DFT results

Ta2C (ditantalum carbide) [R-3m], constrained to the Zr2C lattice / r2SCAN meta-GGA / average nearest-neighbor distance: 2.260 Å / average of the 3 shortest interatomic distances from the Ta site: 2.260 Å